When Se on O's site in HfZrO4 in P-1 (an ordered alloy, on the 2i site with 1 Hf + 2 Zr + 1 O neighbours at a mean 2.20 Å) is calculated with r2SCAN with HSE06 band edges (remark: such peaks were too low in GaN), the emission peak if radiative (electron capture at charge +2) is 0.91 eV.